Simulation summary

Compound; Case; Method; Remark; Mg 2p3/2 BE shift referenced to Mg bonded to 10 C in the free bis(cyclopentadienyl)magnesium molecule [eV]
OH- and H-passivated Ge(100)-2×1 (one of each per dimer, OH lining one side of the row and H the other); "Mg atom (in C5H5Mg; bonded to 5 C, and to 2 O of the surface) of the adsorbed product of the step O-H* + MgCp2 → O-Mg(C5H5)* + CpH, coverage 0.78 per nm²"; HSE06 ΔSCF on r²SCAN+rVV10 geometries; "not checked against measurements; the product may have lower forms"; -1.51